compound; symmetry; case; functional; remark; result; experimental value
CuInO2(11-20) slab; R3m; 3.4 Å thick layer; r²SCAN; -; E_vac − E_CBM 4.17 eV; -
Al2InN3; Cm; In-site Si (site 1 of 2), doped with 16.7% silicon; LDA; -; "lattice parameter a 11.82 Å; unit cell dimension b 3.190 Å; unit-cell parameter c 7.568 Å; mean dopant-site bond length (CN = 4) 1.794 Å; change in average atomic volume -1.938 %"; -
high-pressure rhombohedral ClKO3(11-20) slab; -; 8.6 Å thick layer; PBE; -; E_vac − E_CBM 1.10 eV; -
Br3PSc2; P4/mmm; -; PET-MAD-S 1.6 (machine-learned potential); -; bulk modulus K 61 GPa; -
α-Mg3Sb2; -; neutral vacant Sb site, Mg-rich chemical potentials, 45 atoms per supercell, biaxial ε∥ = -1.5% in (0001); optB86b-vdW; doubtful: it includes the strain energy of another functional's geometry; defect formation energy 1.06 eV; -
WMo3S8; Cm; sheet, 1 layer; r2SCAN+D3(BJ); -; "average distance from each atom to its closest neighbor 2.401 Å; distance between the outermost atomic planes 3.115 Å; lattice parameter a 6.345 Å"; -
ordered Ga0.5Al0.5As(110) slab; Pmn21; 7.2 Å thick layer; HSE06@PBE; -; E_vac − E_VBM 4.68 eV; -
ordered Sn1.5GeSi0.5N4; Pm; N-site C (site 8 of 8), doped with 12.5% carbon; PW91; -; "total spin magnetic moment of the cell 1 μB; largest atomic spin magnetic moment 0.567 μB"; -
ordered PbSnSe0.5S1.5; Fmm2; -; r²SCAN; -; maximum phonon frequency at Γ (simulation cell) 192.1 1/cm; -
Ag3Al; Pm-3m; -; optB88-vdW; -; cell volume per atom 17.4 Å³ per atom; -
O4ScTa; Cmc21; -; PBEsol; -; heat of formation -3.13 eV per atom; -
HfO4Sn; I41md; O-site N (next to 2 Hf and 1 Sn), doped with 12.5% nitrogen; AM05; -; "total spin magnetic moment of the cell 1 μB; largest atomic spin magnetic moment 0.823 μB"; -
ordered Pt3Li3ZnSn0.5Ge0.5; Fmm2; -; LDA; -; "volumetric mass density 11.43 g cm⁻³; average distance from each atom to its closest neighbor 2.571 Å; lattice parameter a 8.563 Å; unit cell dimension b 11.03 Å; unit-cell parameter c 9.440 Å; average distance between Sn and its 12 nearest neighbours 2.742 Å"; -
NiAs-type NiTe; P63/mmc; -; PBE; -; N(E) within ~0.2 eV of EF 0.600 states/eV per atom; -
AsBrTa; -; neutral vacant Ta site in a sheet, 36 atoms per supercell; PBE; doubtful; vacuum work function 4.17 eV; -
lonsdaleite (C); P63/mmc; As at a substitutional site, sublattice concentration 1/48; PBE+D3; doubtful: it includes the strain energy of another functional's geometry; substitutional energy 9.56 eV; -
Ge2Pt(001) slab; Pnnm; 7.3 Å thick layer; PBEsol; -; vacuum work function 4.66 eV; -
WMoS2Te2; P-6m2; neutral H interstitial, 24-atom cell, from the pure elements; MACE-MPA-0 (machine-learned potential); doubtful: it includes the strain energy of another functional's geometry; defect formation energy 0.41 eV; -
Al3Ce; -; film, in (111) orientation,, approximately 10 Å thick, with La on the outermost Ce sites; r²SCAN; -; vacuum work function 3.15 eV; -
cubic BaSnO3; Pm-3m; -; rigid-ion Morse (force field); -; bulk modulus K 154 GPa; bulk modulus = 145.87 GPa (ceramic, 298 K, 95% dense, derived from measured E and G)
CaSi2; -; film, in (11-20) orientation,, film thickness ~10 Å; PBEsol; -; vacuum work function 4.00 eV; -
Ge2NiRu; P21; -; PBE; -; cell volume per atom 14.0 Å³ per atom; -
ordered Sn0.5Ge0.5Se2; C2/m; 2D sheet, number of layers: 2; PBE+D3(BJ); -; E_vac − E_VBM 5.71 eV; -
ordered Mo0.75W0.25Se0.5Te1.5; -; 2D sheet; PBEsol; -; "average distance from each atom to its closest neighbor 2.662 Å; distance between the outermost atomic planes 4.136 Å; lattice parameter a 6.754 Å; unit cell dimension b 12.22 Å; average distance between W and its 8 nearest neighbours 2.744 Å; average distance between Mo and its 8 nearest neighbours 2.725 Å"; -